First-principles data

| compound | space group | case | theory | remark | result |
|---|---|---|---|---|---|
| unsaturated bond on a Si atom bonded to three O atoms, close to the interface of SiO2 on Si0.75Ge0.25(001) strained to match Si | - | 3.6 Å into the amorphous SiO2 from interface 2, total charge 0, reaction: Si• + HCl → Si-Cl + H | r²SCAN + harmonic transition-state theory | one path at one site in one model; the released atom ends up bonded, not free; an end point may not be fully relaxed; more than one step, with one saddle converged; only H's modes are counted, with one too many at the saddle; no tunnelling; not checked against measurements | H/D KIE for the reverse step at 125 °C 1.5; H/D KIE for the reverse step at 400 °C 1.2 |
| the reaction CH2CH(CH)O* + O* → CHCH(CH)O* + OH* on Ir(211) | - | - | harmonic transition-state theory on rev-vdW-DF2 | this method missed its lab check on barriers | log10 of the forward rate constant in site⁻¹ s⁻¹ at 200 °C and unit coverages -2.3; log10 of the forward rate constant in site⁻¹ s⁻¹ at 300 °C and unit coverages 0.4; log10 of the forward rate constant in site⁻¹ s⁻¹ at 400 °C and unit coverages 2.3; common logarithm of the rate constant of the back reaction in s⁻¹ per site, at 300 °C and unit coverages -1.1 |
| a-Ta2O5 slab with 4.7 surface OH per nm² | - | reaction O-[C5H13O2Si]* + MoO2Cl2 → O-MoO2Cl* + [C5H13O2Si]Cl at a full inhibitor layer of trimethoxy(propyl)silane (bound by Si(nPr)(OMe)3 + H* → SiC5H13O2* + CH4O; 1.6 per nm²), less one molecule per cell,, 1.27 nm² periodic slab, gas held at 10 Pa | transition-state theory on r²SCAN+rVV10 | not checked against measurements; an unconfirmed saddle; one patch of a glass that a learned potential made; the separated products may be too high; the slab has a lower form; with estimated vibrations | log10 of the net turnover frequency in s⁻¹ at 250 °C, neglecting competing reactions -8.3; log10 of the net turnover frequency in s⁻¹ at 400 °C, neglecting competing reactions -6.6; log10 of the net turnover frequency in s⁻¹ at 550 °C, neglecting competing reactions -5.5 |
| wurtzite GaN co-doped with Zn (4.17% of cation sites) and Ge (4.17% of cation sites) | - | zero stress, one Ga44Zn2Ge2N48 special quasirandom structure (SQS) | DFT-PBEsol | not checked against measurements | electromechanical coupling factor kt² 1.4 % |
| HfF4 adsorbed on amorphous SiO2 with 4.1 OH per nm² | - | coverage 0.69 per nm², intact | r²SCAN+rVV10 | one small patch, and a learned potential made the glass; the surface is metastable, as it has a lower form | deformation energy of the surface 0.57 eV; adsorbate contribution to the deformation energy 0.83 eV; interaction energy of the deformed adsorbate and surface -3.08 eV; non-local van der Waals contribution to the adsorption energy -0.26 eV; zero-point energy change upon adsorption (ΔZPE) 0.03 eV; top harmonic vibrational wavenumber of the adsorbate 686 cm-1 |
| gas-phase dissociation GaBr3(OMe2)⁻ (in loosely held pieces) → GaBr3⁻ + Me2O | - | - | ωB97M-V//ωB97X-D3(BJ) | not checked against measurements | 0 K dissociation energy 0.26 eV |
| a-Al2O3 slab with 7.2 surface OH per nm² | - | reaction HfI4 → HfI3* + I*, A = 1.11 nm² per cell | r²SCAN+rVV10 | one patch of a glass that a learned potential made; other bonds change too; the slab has a lower form | Hf–O separation at the saddle point for the bond that forms 2.20 Å; I–Al separation at the saddle point for the bond that forms 2.59 Å; Hf–I separation at the saddle point for the bond that breaks 3.84 Å; lower limit on the imaginary-mode wavenumber at the TS 32 cm-1 |
| interstitial F in amorphous In-Ga-Zn oxide (In:Ga:Zn = 2:3:1) | - | at a site where it rests at charge -1 as a fluoride ion, with F bonded to Ga at 1.99 Å, In at 2.10 Å, Fermi level at the conduction band minimum, against ½F2 | DFT-HSE06 | a learned potential made the glass; not checked against measurements; one site in one model | formation energy at charge -1 -2.94 eV |
| α-SnO | P4/nmm | fluorine interstitial | DFT-HSE06 | an unsure finite-size correction; a lower state may be missing; a charge may not be stable; this method missed its lab check | (-/+) defect level above the top of the valence band 0.27 eV; (-/+) defect level below the bottom of the conduction band 0.07 eV |
| Rb + I system (two neutral atoms in free space) | - | lowest-energy state found, with respect to the isolated atoms | scalar-relativistic CCSD(T) | not checked against measurements | two-body interaction energy at 0.9 Å separation 386.4 eV; two-body interaction energy at 1 Å separation 257.3 eV; two-body interaction energy at 1.1 Å separation 177.3 eV; two-body interaction energy at 1.2 Å separation 124.5 eV; two-body interaction energy at 1.3 Å separation 87.94 eV; two-body interaction energy at 1.4 Å separation 62.04 eV |
| ZnGaInO4 | P2/m | defect pair of hafnium incorporated on the indium sublattice and an oxygen monovacancy, ordered cation arrangement, In site coordinated by 6 O (mean bond 2.19 Å), O site coordinated by 1 Ga + 3 In (mean bond 2.15 Å), magnetization 1 μB in the +2 charge state and 0 μB in the +1 charge state, metastable geometry in the +1 charge state | r²SCAN + one-dimensional multiphonon theory with HSE06 coupling | one charge is never the lowest (negative U); the pair isn't bound at some charges; other routes probably dominate; such values missed their lab check badly, and real capture can be far faster | direct NMP hole capture cross section, 300 K, charge state +1 8.8e-23 cm² |
| HfO2/SiO2 on Si(110) | - | O atom (bonded to 2 Si at 1.61 to 1.62 Å with an angle of 138°; 0.4 Å into the amorphous HfO2 from the SiO2/HfO2 interface nearest the channel's lower face) in a stack | r²SCAN ΔSCF on HSE06 geometries | atoms' shifts narrowly missed their lab check; one small model of the interface; includes this model's interface dipole | O 1s binding energy minus its mean inside the amorphous SiO2 on the top side of the channel -0.06 eV |
| CH2NC* dissociation to CHNC* + H* at the (111) surface of rhodium | - | - | harmonic transition-state theory on optB88-vdW//rev-vdW-DF2 | the same calculation in rev-vdW-DF2 missed its lab check on barriers | log10 of the forward rate constant in s⁻¹ at 200 °C 4.3; log10 of the forward rate constant in s⁻¹ at 300 °C 5.6; log10 of the forward rate constant in s⁻¹ at 400 °C 6.6; common logarithm of the rate constant of the back reaction in s⁻¹ per site, at 300 °C and unit coverages 8.1 |
| amorphous MoO3 slab with a surface OH density of 4.1 per nm², modeling the native oxide on molybdenum | - | reaction C3H9OSi* + H* → C3H10OSi at a full inhibitor layer of (dimethylamino)trimethylsilane (bound by SiMe3(NMe2) + H* → SiC3H9* + C2H7N; 2.7 per nm²), A = 1.46 nm² per cell | transition-state theory on HSE06-D3(BJ)//r²SCAN+rVV10 | r2SCAN+rVV10 missed its lab check on layers' densities and losses; an approximate top, which may be no true saddle; one patch of a glass that a learned potential made; the loss may only thin the layer; with estimated vibrations | log10 of the net turnover frequency in s⁻¹ at 150 °C, neglecting competing reactions 3.9; log10 of the net turnover frequency in s⁻¹ at 250 °C, neglecting competing reactions 5.7; log10 of the net turnover frequency in s⁻¹ at 350 °C, neglecting competing reactions 7.0; log10 of the net turnover frequency in s⁻¹ at 450 °C, neglecting competing reactions 7.9 |
| amorphous Ga2O3 | - | Ga atom (with a share of the trapped electrons; neighbours O at 1.88, 1.91 and 1.95 Å; nearest metal Ga at 2.44 Å; 3.81 Å from the defect) at interstitial H (charge -1; as a hydroxyl; nearest metals Ga at 2.4 Å, Ga at 2.5 Å, Ga at 2.5 Å, Ga at 2.6 Å and Ga at 2.7 Å) | LAK ΔSCF on r²SCAN geometries | not checked against measurements; a learned potential made the glass; metals trap two of the electrons, and in HSE06 such forms are almost never as stable as charge +1; includes a lasting rearrangement of the glass; without the cell's charged background, about 0.2 eV higher per unit of positive charge | Ga 2p binding energy relative to the average for gallium in the defect-free film -0.34 eV |
| Ir3ScSi7 | R-3c | r2SCAN-relaxed structure | LAK | its Fermi surface is small, so slight doping could change this greatly | (ρ₀λ)_a, constant mean free path 287 ×10⁻¹⁶ Ω m²; (ρ₀λ)_c, constant mean free path 398 ×10⁻¹⁶ Ω m²; ρ0λ from the directionally averaged conductivity in the constant-mean-free-path approximation 316 ×10⁻¹⁶ Ω m² |
| the gas-phase reaction Al(CH2CHCH2)Cl2 → Al(CH2CHCH2)Cl + Cl | - | - | r²SCAN+rVV10//PBE0-D3(BJ) | not checked against measurements | ΔHr(T = 298 K) 460.9 kJ mol⁻¹ |
| anatase TiO2 co-doped with 1 Ga on Ti and 1 Cl on O sites per 8 formula units | - | most stable configuration found, fully relaxed cell, P1 symmetry | r²SCAN+rVV10 | not checked against measurements | average bond length dav of Ga 1.913 Å; shortest Ga–ligand distance 1.875 Å; ECoN(Ga) 4.2; maximum gallium offset with respect to its site in the ideal structure 0.63 Å; average bond length dav of Ti 1.908 Å; shortest Ti–ligand distance 1.797 Å |
| hydrogenated amorphous silicon nitride (SiN:H) with 20% H (modelled as Si44N62H26) | - | reaction Si-H + CH3OH → Si-OCH3 + H2 of one molecule with one Si-H bond, lowest found in a search over such bonds | rev-vdW-DF2 on r²SCAN+rVV10 geometries | the same calculation in r2SCAN+rVV10 missed its lab check on reaction energies; the glass is a bond-switching model | E_products − E_reactants (free molecule and empty glass as reactants, byproduct removed to the gas phase) -1.49 eV |
| Si0.5Ge0.5(100)-(2×1), with one H on each dimer atom | - | etch step (*Ge)2(*GeH)SiH + H2O2(g) → (*Ge)2SiH(OH) + *GeH(OH) (H2O2 breaking the Si-Ge dimer bond), initial bond lengths at one Si site: Si–H 1.49 Å, Si–Ge 2.38, 2.39, 2.44 Å, cell area 1.22 nm² | HSE06-D3(BJ)//r²SCAN+rVV10 | not checked against measurements; one random arrangement of the alloy | reaction energy referenced to the separated reactants -4.52 eV |
| the gas-phase dissociative ionization e⁻ + GaCl2(OPh) → GaCl(OPh)⁺ (rearranged) + Cl + 2 e⁻ | - | - | B2GP-PLYP-D3(BJ)//ωB97X-D3(BJ) | not checked against measurements | thermodynamic energy threshold E_thr at 0 K 11.57 eV |
| yttrium aluminum garnet (Al5Y3O12) | - | ruthenium interstitial, dopant-favourable growth limit, μ_Ru − μ_Ru(elemental) = 0 eV | r²SCAN with HSE06 band edges | a lower state may be missing; not checked against measurements | formation energy at the VBM for charge state +2 0.26 eV; formation energy at the VBM for charge state +1 4.12 eV; formation energy at the VBM for charge state 0 8.19 eV; formation energy (EF = Eg/2) 6.52 eV |
| gaseous Mg(OH)(OtBu) | - | name: (tert-butoxo)(hydroxo)magnesium | ωB97X-D3(BJ) | - | vibrational zero-point energy 3.763 eV |
| gas-phase dissociative ionization e⁻ + InBr3(NHMe2) → InBr2(NHMe2)⁺ + Br + 2 e⁻ | - | - | PBE0-D3(BJ)//ωB97X-D3(BJ) | not checked against measurements | thermodynamic energy threshold E_thr at 0 K 10.09 eV |
| clean (010)-oriented NiSi surface (Pnma convention, b shorter than a and c) | - | surface Si atom (bonded to 2 Ni, and to O and N of the adsorbate; 0.3 Å above the adsorbate-free surface's top heavy atom) beside reacted NO (split into N (on Ni and Si) and O (on Si)), adsorbed at a surface density of 0.89 × 10¹⁴ per cm² | r²SCAN+rVV10 | the thin slab distorts; the surface is metastable, as it has a lower form; other products may be lower | d_min(Si–Ni) 2.30 Å; maximum bond distance r_max(Si–Ni) 2.43 Å; r(Si_surf–O_ads) 1.69 Å; r(Si_surf–N_ads) 1.73 Å |
| diamond cubic Si | Fd-3m | interstitial As, net spin 1 μB at charge 0 and 0 μB at charge -1 | DFT-HSE06 | one vibration describes it poorly; such values missed their lab check | SHR in charge state 0, from the geometry of charge state -1 15; accepting-mode phonon energy ħΩ for charge state 0, along the 0/-1 configuration coordinate 10 meV; SHR in charge state -1, from the geometry of charge state 0 11; accepting-mode phonon energy ħΩ for charge state -1, along the 0/-1 configuration coordinate 9 meV |
| 4H-SiC | - | iron incorporated on the silicon sublattice, 4H polytype, charge -1, spin 5/2, on the hexagonal site of Si, about C3v symmetry, nucleus: Si with 4 C at 1.84 to 1.90 Å, 3.08 Å from the atom with the most spin, mean of 6 alike | r²SCAN on HSE06 geometries | the isotropic part lacks core polarization | A_iso(²⁹Si) -4.37 MHz; anisotropic ²⁹Si hyperfine constant b (A∥ = a + 2b) -0.60 MHz |
| trimethyl(pyrrolidino)silane adsorbed on amorphous Si3N4 with 4.3 NH2 and 4.3 NH per nm² | - | associative (non-dissociative) adsorption at 0.86 nm⁻² | r²SCAN+rVV10 | one small patch, and a learned potential made the glass; the surface is metastable, as it has a lower form | deformation energy of the surface 0.01 eV; adsorbate contribution to the deformation energy 0.01 eV; interaction energy of the deformed adsorbate and surface -0.85 eV; non-local van der Waals contribution to the adsorption energy -0.50 eV |
| the reactant complex of the gas-phase ligand exchange MoH2Cp2 + Al(CH3)2Cl → MoHCp2Cl + AlH(CH3)2 | - | singlet | r²SCAN-D4//ωB97X-D3(BJ) | not checked against measurements | H(298 K) − ΣH(free reactants, 298 K) -81.9 kJ mol⁻¹ |
| rhombohedral NbLiO3 | R3c | silicon incorporated on the lithium sublattice | DFT-HSE06 | a further charge may be stable | highest thermodynamically stable charge state 3 e; lowest stable charge state q 0.00 e |
| polar orthorhombic (Pca21) ZrO2 with Y on 12.5% of the cation sites and Nb on 12.5% of the cation sites | - | stress-free, one quasi-random Zr24Y4Nb4O64 cell | DFT-r2SCAN | not checked against measurements | tr(ε∞)/3 5.08 |
| Rh/TaN/Rh via interface, fcc Rh(111) on both sides, with 11 atomic planes of Ta-terminated rock-salt TaN(111) | - | bottom layer first, near-coincidence cell with 4, 3 and 4 surface unit cells, strain no more than 0.1%, twist angles between neighbouring crystals' close-packed directions θ1 = 30°, θ2 = 30°, leads mutually twinned | DFT-r2SCAN | an idealized interface; a lower structure may exist | interface spacing between TaN and the top Rh 2.16 Å; closest N-Rh approach between the TaN and the upper Rh 3.52 Å; closest Ta-Rh approach between the TaN and the upper Rh 2.41 Å |